Co3Ir2Si10 (R-3m, #166), (010)-plane biaxial strain: -2.4%, cell clamped out of plane / DFT (PBEsol) / average nearest-neighbour interatomic distance: 2.256 Å / shortest Ir nearest-neighbour distance: 2.381 Å / longest Ir–neighbour distance in the first coordination sphere: 2.467 Å
LaAgOS (P3m1), +6.75% shear strain between [1-100] and [0001] / DFT (PBE) / average nearest-neighbour interatomic distance: 2.425 Å / shortest Ag nearest-neighbour distance: 2.426 Å / longest Ag–neighbour distance in the first coordination sphere: 2.428 Å
AlAs, freestanding sheet / DFT (PBE) / average nearest-neighbour interatomic distance: 2.363 Å / separation of the outermost nuclei along the surface normal: 0.000 Å / lattice constant a: 4.093 Å / avg. NN distance at the As site (3 neighbors): 2.363 Å
Pd4GeSi (P-6m2), on the lattice of Ni4GeSi / DFT (PBE) / average nearest-neighbour interatomic distance: 2.363 Å / average Pd-site bond length (first coordination sphere): 2.564 Å